DFT-r2SCAN run on Pt2Ga2Al (P-3m1) finished: heat of formation = -0.79 eV atom⁻¹
DFT-r2SCAN run on tantalum digermanide (TaGe2) (I4/mmm) finished: average vacancy-set energy = 2.74 eV
r2SCAN+rVV10 run on (101) Pd6B surface (C2/c) finished: γ_surf = 1.96 J/m^2
r2SCAN+rVV10 run on Ca2BeAs2 (Ibam) finished: bulk elastic modulus = 60 GPa